Computed values

Compound & Space group & Method & Density of states within about 0.2 eV of the Fermi level [states/eV per atom] & Energy relative to the P63mc (form 1) structure [meV/atom] \\
\hline
rock-salt SiC & Fm-3m & DFT-PBEsol & 0.140 & 657.3 \\